At the TM level, Sr2LuFeO6 (No. 225) (remark: not the ground state) shows an electron effective mass of 0.69 m_e. At the DFT (PBEsol) level, Cs2Rb2Ag2PAs (No. 6) (remark: doubtful) shows an electron effective mass of 0.41 m_e. According to DFT (PBEsol), tungstia (WO3) (No. 113) (uniaxial strain ε = -0.8% along [001]) (remark: doubtful) has an electron effective mass of 0.35 m_e. In experiments on unstrained WO3 (P21/c), the electron mass is 0.9 m_e (298 K, approximate value). At the r2SCAN meta-GGA level, BeCd5Te6 (No. 156) shows an electron effective mass of 0.11 m_e. At the rMS-RPBEl level, Na2CaBr4 (I4/mmm) shows an electron effective mass of 0.45 m_e. According to GAM, C5H9F4Hg2NO2 (No. 1) has an electron effective mass of 1.29 m_e. According to HSE06 hybrid DFT, Cs2KRbMg2Cd2Sb4 (Fmm2) (+2.4% uniaxial strain along [100], other dimensions held) has an electron effective mass of 0.18 m_e. At the r2SCAN meta-GGA level, Mg2Zn4Se5S (No. 1) shows an electron effective mass of 0.16 m_e.